First-principles data

Q: What does PET-OMat-S (machine-learned potential) give for a calcium substitutional on barium (Ca_Ba) in cubic BaZrO₃ (1 of 8 replaced)?
A: The substitutional energy is 0.56 eV.

Task: estimate the DFT-PBE result for a niobium substitutional on tungsten (Nb_W) (site 1 of 2) in WMoS₃Se (space group P3m1) (doped with 25% niobium) (remark: doubtful: the moment doesn't fit the electron count, so bands are partly filled on this k-mesh).
Answer: net spin magnetic moment per cell 0.534 μB and max. atomic spin moment m_s 0.473 μB

Task: estimate the DFT-PBE result for a (112̄0) slab of ZrRuN₂ (zirconium ruthenium nitride) (space group R3̄m) (film thickness 9.9 Å).
Answer: avg. NN distance r_NN 2.132 Å, film thickness measured between the outermost atomic centers 8.248 Å and shortest interatomic distance 2.091 Å

Q: What does DFT-PBE give for a (112̄0) slab of Ni-Cu-Al compound NiCu₂Al (space group P3m1) (film thickness 6.7 Å)?
A: The avg. NN distance r_NN is 2.436 Å, the film thickness measured between the outermost atomic centers is 5.782 Å and the shortest interatomic distance is 2.348 Å.

Q: What does DFT-PBEsol give for the (110) surface of rock-salt TlBr (space group Fm-3m) (9.3 Å film)?
A: The γ_surf is 0.15 J m-2.

Task: estimate the MEAM (force field) result for the Al-Ni compound AlNi₅ (space group C2/m).
Answer: volume 11.3 Å³/atom

Task: estimate the DFT-PBEsol result for a (010) slab of LiAg₂Br₃ (lithium silver bromide) (space group Cmmm) (film thickness 8.4 Å).
Answer: γ_surf 0.17 J m-2

Q: What does DFT-PBE give for a (110) slab of In₂PAs (space group I4̄2d) (film thickness 6.4 Å)?
A: The IP is 5.06 eV.

Q: What does AM05 give for In₃GaTe₂Se₂ (space group C2)?
A: The formation energy per atom is -0.37 eV/atom.

Q: What does HSE06@PBE give for a sheet of SnGeSe2 (space group P21/m) (1 layer)?
A: The calculated energy band gap is 1.25 eV.

Task: estimate the DFT-PBE result for a (11-20) film of CdZnO2 (about 8 Å thick (on the ordered crystal's own axes), with Hg for the outermost Cd).
Answer: IP 6.05 eV

Q: What does PET-MAD-S 1.6 (machine-learned potential) give for a (101̄0) slab of Zr-Ti compound ZrTi (space group P3̄m1) (film thickness 7.9 Å)?
A: The γ_surf is 1.86 J m-2.

Task: estimate the DFT-PBEsol result for a neutral Pb vacancy (site 2 of 3) in Pb3Sn2S3Se2 (space group Cm) (30-atom cell).
Answer: average nearest-neighbor outward relaxation at the defect site 0.147 Å and largest atomic shift in the host crystal 0.228 Å

Q: What does WC give for a (100) slab of Ru-Cu-Al compound Ru₂CuAl₆ (space group C2/m) (film thickness 8.4 Å) (remark: doubtful: it includes the strain energy of another functional's geometry)?
A: The γ_surf is 1.74 J m-2.

Q: What does PBE+D3(BJ) give for a sheet of InSb₃SeTe₅ (space group Pm) (1 ML) (remark: doubtful)?
A: The IP is 4.88 eV.

Task: estimate the DFT-PBE result for a (112̄0) slab of ScZnInO₄ (scandium zinc indium oxide) (space group R3m) (film thickness 5.2 Å).
Answer: γ_surf 1.04 J m-2

Task: estimate the DFT-PBE result for a (001) slab of SrPtSi (strontium platinum silicide) (space group P2₁3) (film thickness 6.5 Å).
Answer: E_vac − E_F 3.44 eV

Q: What does DFT-PBEsol give for SnGeSi₂O₈ (space group Pm)?
A: The average electron effective mass is 0.32 m_e.

Q: What does DFT (LDA) give for a sheet of In₂SeS (space group R3m) (3-layer) (remark: doubtful)?
A: The IP is 6.12 eV.

Task: estimate the MACE-MPA-0+D3(BJ) (machine-learned potential) result for GdGaO3 (space group R3c).
Answer: formation energy per atom -2.89 eV/atom

Q: What does DFT-PBEsol give for TaNbV₂P₄ (tantalum niobium vanadium phosphide) (space group Cm)?
A: The formation energy per atom is -0.96 eV/atom.

As measured, PbSe (Fm-3m) has an electron affinity of 4.2 eV.
Q: What does revTPSS give for the (110) surface of rock-salt PbSe (space group Fm-3m) (8.8 Å film)?
A: The electron affinity (EA) is 3.48 eV.

Q: What does HSE06@PBE give for a (112̄0) slab of MgCdSSe (space group P3m1) (film thickness 8.3 Å)?
A: The IP is 6.91 eV.

Q: What does r2SCAN+D3(BJ)-ATM give for a (101̄0) slab of Al₆As₅P (space group P31m) (film thickness 6.0 Å)?
A: The electron affinity (EA) is 4.37 eV.

Q: What does PBEsol+D3(BJ) give for La₂OS₂ (space group P2₁/c) (remark: doubtful: it includes the strain energy of another functional's geometry)?
A: The formation energy per atom is -2.84 eV/atom.

Q: What does DFT-PBEsol give for a lithium substitutional on magnesium (Li_Mg) in a sheet of MgH₂O₂ (1 of 7 replaced)?
A: The E_vac − E_F is 4.37 eV.

Q: What does PBEsol+D3(BJ) give for a sheet of In₃GaTe₄ (indium gallium telluride) (space group Pm) (3-layer)?
A: The hole effective mass m_h* harmonically averaged over directions is 1.179 m_e.

Task: estimate the PBE+D3(BJ) result for Janus PtSeS.
Answer: density of states N(E) averaged over approximately E_F ± 0.4 eV 0.183 states/eV per atom

Task: estimate the rev-vdW-DF2 result for a sheet of SnSb₂Te₄ (space group R3̄m) (1 ML).
Answer: avg. NN distance r_NN 3.073 Å, thickness between the outermost atoms 11.17 Å and lattice parameter a 4.335 Å

Q: What does r2SCAN+rVV10 give for a neutral O vacancy (site 1 of 6) in WMoO6 (space group Pm) (32-atom cell) (remark: doubtful)?
A: The net spin magnetic moment per cell is 0.222 μB and the max. atomic spin moment m_s is 0.103 μB.

Q: What does r2SCAN+D3(BJ) give for ScGa₃C₃ (scandium gallium carbide) (space group P6̄m2)?
A: The density of states N(E) averaged over approximately E_F ± 0.2 eV is 0.544 states/eV per atom.

Q: What does DFT (LDA) give for the Rh-Cu-Ag compound RhCuAg₂ (space group Cmmm)?
A: The density of states N(E) averaged over approximately E_F ± 0.4 eV is 0.658 states/eV per atom.